Computed values

vdW-DF-cx run on FeMoSi2 (P21) finished: DOS within ~0.2 eV of EF = 0.786 states/eV per atom, near-EF spin polarization = 2.40 %, maximum spin magnetic moment on a single atom = 0.160 Bohr magnetons
DFT (PBE) run on (010) WPtNi surface (Imm2), thickness t = 7.5 Å finished: DOS within ~0.2 eV of EF = 1.091 states/eV per atom